Simulation summary

DFT-r2SCAN predicts that Ti6MoNi5 in Immm has a mean atoms-in-molecules (AIM) basin volume for Ti of 10.2 Å³, a mean atoms-in-molecules (AIM) basin volume for Mo of 20.0 Å³ and a mean atoms-in-molecules (AIM) basin volume for Ni of 16.8 Å³.
DFT-r2SCAN predicts that La2Fe2Ni15 in R-3m has a mean atoms-in-molecules (AIM) basin volume for La of 19.1 Å³, a mean atoms-in-molecules (AIM) basin volume for Fe of 11.0 Å³ and a mean atoms-in-molecules (AIM) basin volume for Ni of 12.3 Å³.
DFT-r2SCAN gives Fe15Si in Pm-3m a mean atoms-in-molecules (AIM) basin volume for Fe of 11.5 Å³ and a mean atoms-in-molecules (AIM) basin volume for Si of 13.9 Å³.
r2SCAN+rVV10 predicts that Rb2HgSe in Fm-3m has a mean atoms-in-molecules (AIM) basin volume for Rb of 26.8 Å³, a mean atoms-in-molecules (AIM) basin volume for Hg of 37.5 Å³ and a mean atoms-in-molecules (AIM) basin volume for Se of 44.6 Å³.
r2SCAN+rVV10 gives La4AsNSe2 in P2/m a mean atoms-in-molecules (AIM) basin volume for La of 22.6 Å³, a mean atoms-in-molecules (AIM) basin volume for As of 31.8 Å³, a mean atoms-in-molecules (AIM) basin volume for N of 19.7 Å³ and a mean atoms-in-molecules (AIM) basin volume for Se of 32.8 Å³.
DFT-r2SCAN predicts that YPd4Sn6 in I-42m has a mean atoms-in-molecules (AIM) basin volume for Y of 17.2 Å³, a mean atoms-in-molecules (AIM) basin volume for Pd of 20.9 Å³ and a mean atoms-in-molecules (AIM) basin volume for Sn of 24.6 Å³.
r2SCAN+rVV10 predicts that CsCl-type cesium iodide in Pm-3m has a mean atoms-in-molecules (AIM) basin volume for Cs of 39.2 Å³ and a mean atoms-in-molecules (AIM) basin volume for I of 54.1 Å³.
DFT-r2SCAN predicts that MgCr2Ir3 in P4/mmm has a mean atoms-in-molecules (AIM) basin volume for Mg of 5.1 Å³, a mean atoms-in-molecules (AIM) basin volume for Cr of 9.3 Å³ and a mean atoms-in-molecules (AIM) basin volume for Ir of 20.3 Å³.
r2SCAN+rVV10 gives K3Ac2NpS6 in C2/m a mean atoms-in-molecules (AIM) basin volume for K of 21.6 Å³, a mean atoms-in-molecules (AIM) basin volume for Ac of 25.0 Å³, a mean atoms-in-molecules (AIM) basin volume for Np of 21.8 Å³ and a mean atoms-in-molecules (AIM) basin volume for S of 36.2 Å³.
DFT-r2SCAN predicts that BaCa4Pd in P21/m has a mean atoms-in-molecules (AIM) basin volume for Ba of 48.4 Å³, a mean atoms-in-molecules (AIM) basin volume for Ca of 35.3 Å³ and a mean atoms-in-molecules (AIM) basin volume for Pd of 62.1 Å³.
DFT-r2SCAN gives Fe2CoRh6 in Fmmm a mean atoms-in-molecules (AIM) basin volume for Fe of 10.1 Å³, a mean atoms-in-molecules (AIM) basin volume for Co of 10.6 Å³ and a mean atoms-in-molecules (AIM) basin volume for Rh of 14.7 Å³.
DFT-r2SCAN gives Zr3Si2 in P4/mbm a mean atoms-in-molecules (AIM) basin volume for Zr of 16.5 Å³ and a mean atoms-in-molecules (AIM) basin volume for Si of 22.0 Å³.
DFT-r2SCAN gives Au2ZnIn in P4mm a mean atoms-in-molecules (AIM) basin volume for Au of 21.8 Å³, a mean atoms-in-molecules (AIM) basin volume for Zn of 13.4 Å³ and a mean atoms-in-molecules (AIM) basin volume for In of 16.9 Å³.
DFT-r2SCAN gives HoZn in Pm-3m a mean atoms-in-molecules (AIM) basin volume for Ho of 18.4 Å³ and a mean atoms-in-molecules (AIM) basin volume for Zn of 25.5 Å³.
DFT-r2SCAN gives BiAuO2 in P21/m a mean atoms-in-molecules (AIM) basin volume for Bi of 19.8 Å³, a mean atoms-in-molecules (AIM) basin volume for Au of 25.4 Å³ and a mean atoms-in-molecules (AIM) basin volume for O of 12.5 Å³.
r2SCAN+U gives Li2CaNpF8 in C2 a mean atoms-in-molecules (AIM) basin volume for Li of 3.1 Å³, a mean atoms-in-molecules (AIM) basin volume for Ca of 11.2 Å³, a mean atoms-in-molecules (AIM) basin volume for Np of 15.1 Å³ and a mean atoms-in-molecules (AIM) basin volume for F of 14.4 Å³.